Computed values

second transition state for cleavage of the Si–Sn bond in the SiGeSn cluster model SiF₃-SnH₃ by OH⁻ in water, 3 further explicit waters, etchant at 1 mol/L, associative path; at this point: Si-Sn breaks; ωB97M-V/SMD//B3LYP-D4; Si-Sn WBO (bond to leaving group) 0.33; intrinsic atomic orbital partial charge on the central silicon atom 1.98 e; IAO atomic charge on the departing Sn atom -0.09 e
intermediate in the aqueous oxidation of the Si-Sn bond of SiH2(OH)-SnH3 (a cluster model of SiGeSn) by peracetic acid, 3 further explicit waters, etchant at 1 mol/L, multistep oxidation; at this point: adduct; ωB97M-V/SMD//B3LYP-D4; Si-Sn WBO (bond to leaving group) 0.86; intrinsic atomic orbital partial charge on the central silicon atom 0.86 e; IAO atomic charge on the departing Sn atom 0.38 e